DFT results

PBEsol ΔSCF on r2SCAN+rVV10 geometries gives a surface Ni atom (bonded to H and 4 Si, and to Si of the adsorbate; 0.2 Å above the adsorbate-free surface's top heavy atom) beside intact adsorbed SiH3(NMe2) on bare Pnma-NiSi(010) (shortest cell edge along b) (coverage 0.89 per nm²) (remark: its lab check passed, but had no case like this; the thin slab distorts; the surface is metastable, as it has a lower form) a Ni 2p3/2 relative binding energy (substrate line set to zero) of 0.01 eV.